First-principles data

DFT (PBEsol) run on ordered Si0.5Ge0.5O2 [Cmmm], neutral vacant O site (next to 1 Ge and 2 Si), cell size N_atoms = 24 finished: computed widest gap near the Fermi level = 3.097 eV, computed gap between filled and empty levels = 3.097 eV
DFT (PBEsol) run on sodium selenide (NaSe2) [I-42d], Mg on the Na site (site 1 of 2), 1 of 16 replaced (remark: doubtful: the k-mesh, or the interpolation on it, may be too coarse) finished: computed widest gap near the Fermi level = 0.531 eV
r2SCAN+rVV10 run on Tl4Br3At [Cmmm] finished: computed widest gap near the Fermi level = 2.120 eV, computed gap between filled and empty levels = 2.120 eV
DD-r2SCANH run on copper bismuth indium selenide (Cu2BiInSe4) [I-42m], Ti on the Bi site, 1 of 4 replaced (remark: doubtful: the step to a band edge, which was taken from another method's bands, may not hold here) finished: computed widest gap near the Fermi level = 1.094 eV, computed gap between filled and empty levels = 1.094 eV
HSE06 hybrid DFT run on sodalite-type Cd4Al6O12S finished: computed widest gap near the Fermi level = 4.356 eV, computed gap between filled and empty levels = 4.356 eV
r2SCAN50 run on copper nitride (Cu3N) [Pm-3m] finished: computed widest gap near the Fermi level = 3.405 eV, computed gap between filled and empty levels = 3.405 eV; vs experimental value: band gap = 1.75 eV
HSE06 hybrid DFT run on ordered Cd0.625Zn0.375S0.875Se0.125 [P3m1], I on the S site (site 5 of 7), 1 of 21 replaced finished: computed widest gap near the Fermi level = 1.441 eV, computed gap between filled and empty levels = 0.000 eV
PBE0@PBE run on CdZn3S3Se [P3m1] finished: computed widest gap near the Fermi level = 2.436 eV, computed gap between filled and empty levels = 2.436 eV